DFT results

Q: What does MACE-MPA-0 (machine-learned potential) give for neutral $\mathrm{Ga_{P}}$ (next to 1 B) in GaAl$_{2}$BP$_{4}$ (P3m1) (32-atom cell, from the pure elements)?
A: The ΔE$_{f}$ is 1.40 eV.

Task: estimate the PET-OMat-S (machine-learned potential) result for neutral $\mathrm{Va_{W}}$ (next to 4 S and 2 Se) in TaW$_{3}$S$_{4}$Se$_{4}$ (Imm2) (24-atom cell, from the pure elements) (remark: doubtful: it includes the strain energy of another functional's geometry).
Answer: ΔE$_{f}$ 4.64 eV

Task: estimate the r²SCAN result for neutral $\mathrm{Va_{K}}$ in KNa$_{2}$PO$_{3}$S (Cm) (32-atom cell, from the pure elements).
Answer: ΔE$_{f}$ 4.15 eV

Task: estimate the GGA-PBEsol result for neutral $\mathrm{Va_{Au}}$ in BaSrAu$_{4}$ (P6/mmm) (24-atom cell, from the pure elements).
Answer: ΔE$_{f}$ 0.97 eV